Computed values

When trigonal B2NP (#156) is calculated with GFN1-xTB (tight binding), the reciprocal of the direction-averaged inverse hole effective mass is 0.366 mₑ, the VRH shear modulus G is 174.3 GPa, the Hill-averaged Young's modulus is 412.8 GPa, the single-crystal elastic constant C11 is 435.3 GPa and the single-crystal elastic constant C12 is 85.23 GPa.
When monoclinic Cu2In2S3Se (#5) (-1.5% biaxial strain in the (001) plane, other dimensions held) is calculated with GGA-PBEsol, the average nearest-neighbor distance is 2.322 Å, the minimum first-shell distance around Cu is 2.246 Å and the distance from Cu to its farthest first-shell neighbor is 2.404 Å.